Simulation summary

Compound & System & Method & Remark & Result \\
\hline
Cd-Se bond breaking by OH⁻(aq) in CdSe modeled as a Cd(OH)(H$_2$O)$_2$-SeH cluster & hydrolytic pathway, 1 M etchant, 3 added explicit waters & PBE0-D3(BJ)/SMD//B3LYP-D4 & this method missed its lab check; the change with temperature is unreliable; the metal has fewer neighbors than in many solids, so may react far more easily than its film; the metal may hold too few waters; ωB97M-V's barriers on metals are below measured ones & log10 of the Eyring rate constant per bond (s⁻¹) at 80 °C and 1 M etchant 3.7 \\
Si-N cleavage reaction in the SiN_x wet etch by aqueous HF (model cluster Si(NH$_2$)$_3$-NH$_2$) & 4 added explicit waters, c(etchant) = 1 mol/L, along the associative path & DLPNO-CCSD(T)/CBS//B3LYP-D4 plus ωB97M-V/SMD solvation & this method missed its lab check; the change with temperature is unreliable; ωB97M-V's Si-N barriers are far below those from measured etch rates & log10 of the Eyring rate constant per bond (s⁻¹) at 80 °C and 1 M etchant 8.6 \\
In–N bond cleavage in In(NH$_2$)$_2$(NH$_3$)-NHIn(NH$_2$)$_2$(NH$_3$) (a cluster model of InN) by F⁻ in aqueous solution & 3 additional explicit water molecules, 1 M etchant, pathway in which the metal first binds the incoming group & r²SCAN-D4/SMD//B3LYP-D4 & this method missed its lab check; the change with temperature is unreliable; the metal has fewer neighbors than in many solids, so may react far more easily than its film; the metal may hold too few waters; ωB97M-V's barriers on metals are below measured ones; forms with a further bridge, which can be much lower, were left out & log10 of the Eyring rate constant per bond (s⁻¹) at 80 °C and 1 M etchant 6.6 \\
aqueous Si-N scission with the HF/H$_3$O⁺ pair as the etchant (SiF$_3$-N(CH$_3$)$_2$ cluster for SiCN) & extra explicit H2O: 3, etchant: 1 mol/L, preassociated, mechanism: associative & ωB97M-V/C-PCM//B3LYP-D4 & this method missed its lab check; the change with temperature is unreliable; ωB97M-V's Si-N barriers are far below those from measured etch rates & log10 of the Eyring rate constant per bond (s⁻¹) at 80 °C and 1 M preassociated etchant 1.3 \\
aqueous cleavage of the Ge-Ge bond of Ge(OGeH3)(GeH3)2-GeH3 (a cluster model of germanium under its native oxide) by HF & adduct-free direct pathway, 1 M etchant, 3 added explicit waters & r²SCAN-D4/SMD//B3LYP-D4 & this method missed its lab check; the change with temperature is unreliable; ωB97M-V's barriers for Ge and SiGe are far above those from measured etch rates & log10 of the Eyring rate constant per bond (s⁻¹) at 80 °C and 1 M etchant -8.7 \\
Si-O bond of Si(OH)$_3$-OB(OH)$_2$ (model cluster of borosilicate glass) cleaved in water by HF with added HCl & extra explicit H2O: 3, etchant: 1 mol/L, preassociated, mechanism: associative & LC-ωPBE-D3(BJ)/SMD//B3LYP-D4 & this method missed its lab check; the change with temperature is unreliable & log10 of the Eyring rate constant per bond (s⁻¹) at 80 °C and 1 M preassociated etchant 2.8 \\
Si-N bond breaking by 2 HF (aqueous, Si3N4 cluster model Si(NHSiH$_3$)(NH$_2$)$_2$-NHSiH$_3$) & extra explicit H2O: 3, etchant: 1 mol/L, preassociated, mechanism: associative & r²SCAN-D4/SMD//B3LYP-D4 & this method missed its lab check; the change with temperature is unreliable; probably overstates the barrier, as another protonated group would leave first; ωB97M-V's Si-N barriers are far below those from measured etch rates & log10 of the Eyring rate constant per bond (s⁻¹) at 80 °C and 1 M preassociated etchant 5.9 \\
NH$_3$-facilitated water attack on cluster-modeled SiGe (GeH$_2$(OH)-SiH$_3$) with Ge-Si bond rupture in an aqueous medium & adduct-free direct pathway, 1 M etchant, 3 added explicit waters & LC-ωPBE-D3(BJ)/SMD//B3LYP-D4 & this method missed its lab check; the change with temperature is unreliable; ωB97M-V's barriers for Ge and SiGe are far above those from measured etch rates & log10 of the Eyring rate constant per bond (s⁻¹) at 80 °C and 1 M etchant -8.8 \\
aqueous hydrolysis of the Si-O bond of the silicon cluster model Si(SiH$_3$)$_3$-OH & pure water, 3 explicit water molecules added, via the associative pathway & r²SCAN-D4/SMD//B3LYP-D4 & this method missed its lab check; the change with temperature is unreliable & log10 of the reaction rate per bond in 1/s from the Eyring equation for pure water at 80 °C -2.0; log10 of the reaction rate per bond in 1/s from the Eyring equation for pure water at 160 °C -0.9 \\
hydrolytic Ta–N bond cleavage with H$_3$O⁺ in acidic aqueous solution (oxidised tantalum nitride surface modelled as a TaO(OH)$_2$-NHTaO(OH)$_2$ cluster) & hydrolytic pathway, 1 M etchant, 3 added explicit waters & LC-ωPBE-D3(BJ)/SMD//B3LYP-D4 & this method missed its lab check; the change with temperature is unreliable; the metal has fewer neighbors than in many solids, so may react far more easily than its film; the metal may hold too few waters; ωB97M-V's barriers on metals are below measured ones; forms with a further bridge, which can be much lower, were left out & log10 of the Eyring rate constant per bond (s⁻¹) at 80 °C and 1 M etchant 4.6; log10 of the Eyring rate constant per bond (s⁻¹) at 160 °C and 1 M etchant 6.0 \\
water-induced rupture of the Si–Si bond in the model SiGe cluster SiF$_3$-Si(GeH$_3$)$_3$ in aqueous medium & pure water, 3 explicit water molecules added, via the associative pathway & PBE0-D3(BJ)/SMD//B3LYP-D4 & this method missed its lab check; the change with temperature is unreliable & log10 of the reaction rate per bond in 1/s from the Eyring equation for pure water at 80 °C -0.1; log10 of the reaction rate per bond in 1/s from the Eyring equation for pure water at 160 °C 0.6 \\
the aqueous oxidation of the Si-Si bond of SiH2F-SiH3 (a cluster model of silicon) by ClO⁻ & 3 further explicit waters, etchant at 1 mol/L, multistep oxidation & LC-ωPBE-D3(BJ)/SMD//B3LYP-D4 & this method missed its lab check; the change with temperature is unreliable; rough, as its top isn't a saddle; only the oxidant's O transfer was searched, and its Cl transfer may be much faster & log10 of the Eyring rate constant per bond (s⁻¹) at 80 °C and 1 M etchant 4.1 \\
oxidation of the Ge-Si bond of Ge(SiH$_3$)$_2$(OH)-SiH$_3$, a molecular model of SiGe, by CH₃C(O)OOH with HF in aqueous solution & 3 extra waters included explicitly, relative to the preassociated etchant at 1 M, single-step oxidation path & ωB97M-V/C-PCM//B3LYP-D4 & this method missed its lab check; the change with temperature is unreliable; ωB97M-V's barriers for Ge and SiGe are far above those from measured etch rates & log10 of the Eyring rate constant per bond (s⁻¹) at 80 °C and 1 M preassociated etchant 0.5 \\
aqueous cleavage of the Si-O bond of Si(C(CH3)3)(OH)2-OSiH3 (a cluster model of a low-k film or a silane's monolayer) by water & pure water, 3 explicit water molecules added, via the associative pathway & PBE0-D3(BJ)/SMD//B3LYP-D4 & this method missed its lab check; the change with temperature is unreliable & log10 of the reaction rate per bond in 1/s from the Eyring equation for pure water at 80 °C -5.8; log10 of the reaction rate per bond in 1/s from the Eyring equation for pure water at 160 °C -4.2 \\
aqueous cleavage of the Si-O bond of Si(C(CH3)3)(CH3)2-OSiH3 (a cluster model of a silylated oxide or low-k film) by HF with H3O⁺ & with 3 extra waters treated explicitly, 1 mol L⁻¹ preassembled etchant, direct pathway involving no adduct & ωB97M-V/C-PCM//B3LYP-D4 & this method missed its lab check; the change with temperature is unreliable & log10 of the Eyring rate constant per bond (s⁻¹) at 80 °C and 1 M preassociated etchant -3.9 \\
the aqueous cleavage of the Zr-O bond of Zr(OH)F2-OZr(OH)3 (a cluster model of ZrO2) by OH⁻ & 3 further explicit waters, etchant at 1 mol/L, hydrolysis & PBE0-D3(BJ)/SMD//B3LYP-D4 & this method missed its lab check; the change with temperature is unreliable; the metal has fewer neighbors than in many solids, so may react far more easily than its film; the metal may hold too few waters; ωB97M-V's barriers on metals are below measured ones; forms with a further bridge, which can be much lower, were left out & log10 of the Eyring rate constant per bond (s⁻¹) at 80 °C and 1 M etchant 4.8 \\